Calculated properties

1. H diffusion along the Σ3 (110) twist grain boundary in bcc Mo: PBEsol (remark: the same calculation in r2SCAN missed its lab check) energy of substitutional H above the most favourable H configuration there 2.23 eV, relative energy of interstitial H, referenced to the most stable H state there 0.00 eV
2. H diffusion along the Σ3 (111)[1-10] symmetric tilt grain boundary in fcc Al: RPBE (remark: the same calculation in r2SCAN missed its lab check) energy of substitutional H above the most favourable H configuration there 0.26 eV, relative energy of interstitial H, referenced to the most stable H state there 0.00 eV
3. H diffusion along the coincidence interface of Ir(111) with N-terminated TiN(111), matched at 16:13 surface cells, rotated by 13.9°, TiN strained by 0.8% and 0.8%: RPBE (remark: the same calculation in r2SCAN missed its lab check; an idealized interface) energy of substitutional H above the most favourable H configuration there 0.18 eV, relative energy of interstitial H, referenced to the most stable H state there 0.00 eV